[MACE-MPA-0 (machine-learned potential)] Au3In (Pmmn): formation energy per atom = -0.13 eV atom⁻¹
[PBEsol] HgAg2SbTe4 (No. 121): formation energy per atom = 0.01 eV atom⁻¹
[PBEsol] AlInAg2S2TeSe (No. 1): formation energy per atom = -0.46 eV atom⁻¹
[PBEsol] Fe3Te4 (No. 12) (remark: not the ground state): formation energy per atom = -0.09 eV atom⁻¹
[LDA] rock-salt magnesium sulphide: formation energy per atom = -1.60 eV atom⁻¹; vs experiment: formation enthalpy = -79.4 kcal/mol (298 K)
[vdW-DF-cx] BaZn2P2 (P-3m1) (remark: doubtful: it includes the strain energy of another functional's geometry): formation energy per atom = -0.70 eV atom⁻¹
[PBEsol] NaSrGeNbO6 (No. 216): formation energy per atom = -2.50 eV atom⁻¹
[r2SCAN+D3(BJ)] Bi4P4Se8TeS3 (No. 6) (remark: doubtful: it includes the strain energy of another functional's geometry): formation energy per atom = -0.13 eV atom⁻¹
[r²SCAN] Ag3RbF6 (No. 65): formation energy per atom = -1.64 eV atom⁻¹
[SCAN] AlGa2Sb2As (No. 20) (remark: doubtful: it includes the strain energy of another functional's geometry): formation energy per atom = -0.25 eV atom⁻¹
[r²SCAN] GaZnCuIr (No. 119): formation energy per atom = -0.27 eV atom⁻¹
[SevenNet-0 (machine-learned potential)] Ga3Ti2 (No. 63): formation energy per atom = -0.36 eV atom⁻¹
[MACE-MPA-0 (machine-learned potential)] La4SbP2Se (No. 10): formation energy per atom = -1.65 eV atom⁻¹
[HSE06] BiCd2Ag3O6 (No. 12): formation energy per atom = -0.66 eV atom⁻¹
[LDA] Hf2NaCl6 (No. 162) (remark: doubtful: it includes the strain energy of another functional's geometry): formation energy per atom = -1.76 eV atom⁻¹
[HSE06] PbSnIn2Pd8Sb4 (No. 65): formation energy per atom = -0.37 eV atom⁻¹
[r²SCAN] Al5Ta (No. 155): formation energy per atom = -0.21 eV atom⁻¹
[r²SCAN] AlIn3N3As (No. 6): formation energy per atom = -0.34 eV atom⁻¹
[TM] Sc5C (No. 166) (remark: doubtful: it includes the strain energy of another functional's geometry): formation energy per atom = -0.21 eV atom⁻¹
[AM05] CuAgCa2S2F2 (No. 115): formation energy per atom = -2.14 eV atom⁻¹
[optB88-vdW] MgMoIr2 (P4/mmm) (remark: doubtful: it includes the strain energy of another functional's geometry): formation energy per atom = -0.39 eV atom⁻¹
[r2SCAN+rVV10] GaBi2SbTe6 (No. 8): formation energy per atom = -0.20 eV atom⁻¹
[MACE-MPA-0 (machine-learned potential)] Sn8AuPdLa4 (No. 8): formation energy per atom = -0.70 eV atom⁻¹
[GAM] Cu4Sc3 (No. 139) (remark: doubtful: it includes the strain energy of another functional's geometry): formation energy per atom = -0.06 eV atom⁻¹
[MS0] GaPd2SrP (No. 107) (remark: doubtful: it includes the strain energy of another functional's geometry): formation energy per atom = -0.81 eV atom⁻¹
[PBEsol] HgCu2SiSeTe3 (No. 1): formation energy per atom = -0.06 eV atom⁻¹
[LDA] Ga3AgBa (No. 107) (remark: doubtful: it includes the strain energy of another functional's geometry): formation energy per atom = -0.40 eV atom⁻¹
[PBEsol] C6H3I2NSe3 (P-1) (remark: doubtful: it includes the strain energy of another functional's geometry): formation energy per atom = 0.24 eV atom⁻¹
[RPA@r2SCAN] AgLi2F3 (No. 164): formation energy per atom = -2.41 eV atom⁻¹
[PET-MAD-S 1.6 (machine-learned potential)] Ta6Al2HfC6 (No. 71): formation energy per atom = -0.48 eV atom⁻¹
[PBEsol] SrPt2Zn3 (C2/m): formation energy per atom = -0.53 eV atom⁻¹
[PBEsol] Fe2Mn2Ge2N (No. 12) (remark: doubtful): formation energy per atom = -0.19 eV atom⁻¹